HgAu4Hf (C2/m, No. 12) by PBEsol → volume per atom 18.3 Å³ per atom
BaSrCl4 (P4/mmm), +2.4% biaxial strain in the (110) plane by PET-OMat-S (machine-learned potential) → volume per atom 32.6 Å³ per atom